Computed values

1. 3C-SiC (F-43m): WC energy relative to the P3m1 structure 0.62 meV/atom
2. CuAu-ordered In0.5Ga0.5Sb (P-4m2, #115): DFT-PBE energy relative to the P3m1 structure -15.88 meV/atom
3. 6H-GeC (P63mc), started as P63mc (form 1): r2SCAN+SOC energy relative to the P3m1 structure -0.90 meV/atom